Computed values

When the etch step (*N)2(*NH)SiF + H2O(g) → (*N)2SiF(OH)···*NH2 (H2O adding across the Si-N back bond (to *NH); biaxially strained by -2%) on β-Si<sub>3</sub>N<sub>4</sub>(0001) surface with 6.0 NH<sub>2</sub> groups and 6.0 NH groups per nm² (supercell cross-section 1.44 nm²) is calculated with r2SCAN+rVV10 (remark: charges from the smooth valence density), the net charge of the gas-derived atoms at the transition state from Bader analysis is -0.17 e and the combined Bader charge of the atoms originally in the gas phase, with the products still adsorbed is -0.30 e. When the etch step (*O)3SiF + HCl(g) → (*O)2SiClF + *OH (HCl breaking the Si-O back bond) on amorphous SiO2 with 1.4 free OH per nm² (at the Si that starts bonded to F at 1.58, O at 1.63, O at 1.63 and O at 1.65 Å, whose 1.65 Å bond breaks, 1.45 nm² cell) is calculated with r2SCAN+rVV10 (remark: one patch of a glass that a learned potential made; one site of one small amorphous model; other bonds change too; the surface is metastable, as it has a lower form; charges from the smooth valence density), the net charge of the gas-derived atoms at the transition state from Bader analysis is -0.03 e and the combined Bader charge of the atoms originally in the gas phase, with the products still adsorbed is -0.04 e. We ran r2SCAN+rVV10 on the etch step HCl(g) → Cl (on 1 Zr) + H (on 1 O) (HCl splitting its H-Cl bond, starting over Zr and O) on fluorinated monoclinic ZrO2(-111), with 18.0 F per nm² (supercell cross-section 1.33 nm²) (remark: the saddle covers only a later part of the step; the surface is metastable, as it has a lower form; charges from the smooth valence density) and found that its net charge of the gas-derived atoms at the transition state from Bader analysis is 0.02 e. We ran r2SCAN+rVV10 on the etch step PF3(g) → F (on 1 Ti) + PF2 (on 1 O and 1 Ti) (PF3 breaking its P-F bond) on pristine anatase TiO<sub>2</sub>(101) (supercell cross-section 1.16 nm²) (remark: charges from the smooth valence density) and found that its net charge of the gas-derived atoms at the transition state from Bader analysis is -0.03 e and its combined Bader charge of the atoms originally in the gas phase, with the products still adsorbed is 0.12 e. We ran r2SCAN+rVV10 on the etch step *GeF2 + HCl(g) → *GeF2-Cl + H (on 1 O) (HCl splitting its H-Cl bond) on fluorinated rutile GeO2(110), with 5.6 terminal F and 5.6 bridging F per nm² (at a site with one Ge that starts bonded to O at 1.84, O at 1.84, O at 1.86, O at 1.86, F at 1.92 and F at 1.92 Å, 1.07 nm² cell) (remark: sensitive to the slab's thickness; charges from the smooth valence density) and found that its net charge of the gas-derived atoms at the transition state from Bader analysis is 0.26 e. When the reaction AlMe3 → AlMe2* + Me* (dissociative adsorption) on bare monoclinic HfO2(-111) (1.31 nm² cell) is calculated with r2SCAN+rVV10 (remark: charges from the smooth valence density), the total Bader charge of the atoms that came from the gas (at the transition state) is 0.26 e and the total Bader charge of the atoms that came from the gas (with the products adsorbed) is 0.33 e. When the etch step Br2(g) → Br (on 1 Al) + Br (on 1 O) (Br2 breaking its Br-Br bond) on pristine α-Al<sub>2</sub>O<sub>3</sub>(0001) (supercell cross-section 1.37 nm²) is calculated with r2SCAN+rVV10 (remark: charges from the smooth valence density), the combined Bader charge of the atoms originally in the gas phase, with the products still adsorbed is -0.44 e. We ran r2SCAN+rVV10 on the etch step CF4(g) → CF3 (on 1 O) + F (on 2 In) (CF4 breaking its C-F bond) on bixbyite-structured In<sub>2</sub>O<sub>3</sub> (111) surface without adsorbates (supercell cross-section 1.78 nm²) (remark: charges from the smooth valence density) and found that its net charge of the gas-derived atoms at the transition state from Bader analysis is -0.24 e and its combined Bader charge of the atoms originally in the gas phase, with the products still adsorbed is -0.27 e. We ran r2SCAN+rVV10 on the etch step COF2(g) → COF (on 1 Ga and 1 O) + F (on 2 Zn) (COF2 breaking its C-F bond) on unpassivated surface of amorphous InGaZnO<sub>4</sub> (supercell cross-section 1.16 nm²) (remark: one patch of a glass that a learned potential made; the saddle covers only a later part of the step; charges from the smooth valence density) and found that its net charge of the gas-derived atoms at the transition state from Bader analysis is -0.20 e. We ran r2SCAN+rVV10 on the etch step PF3(g) → F (on 2 Mg) + PF2 (on 2 Mg and 1 O) (PF3 breaking its P-F bond) on adsorbate-free MgO(100) (supercell cross-section 1.41 nm²) (remark: the product is barely a minimum; charges from the smooth valence density) and found that its combined Bader charge of the atoms originally in the gas phase, with the products still adsorbed is -0.23 e. We ran r2SCAN+rVV10 on the etch step F2(g) → F (on the site's neighbour H) + F (on the site's own Si), with the surface's Si-H parted, which frees HF (the first reaction of F2 near the Si-C back bond of (*C)3SiH) on 4H-SiC(0001):H (1 H per top Si) (supercell cross-section 0.98 nm²) (remark: on the hexagonally stacked one of this polytype's two terraces; charges from the smooth valence density) and found that its combined Bader charge of the atoms originally in the gas phase, with the products still adsorbed is -1.64 e. When the etch step CH3F(g) → CH3 (on 1 N) + F (on 1 Al) (CH3F breaking its C-F bond) on adsorbate-free AlN(10-10) (supercell cross-section 0.93 nm²) is calculated with r2SCAN+rVV10 (remark: charges from the smooth valence density), the net charge of the gas-derived atoms at the transition state from Bader analysis is -0.29 e and the combined Bader charge of the atoms originally in the gas phase, with the products still adsorbed is -0.59 e.